Computed values

O vacancy with added N near the interface of SiO2 on the polar faces of Al0.25Ga0.75N, 1.0 Å on the a-SiO2 side of interface 1, Al0.25Ga0.75N(0001) metal face; r2SCAN (remark: one site in one model; shallow levels aren't counted); stable charge with the Fermi level at the VBM of Al0.25Ga0.75N 2 e; stable charge with the Fermi level at the CBM of Al0.25Ga0.75N -1 e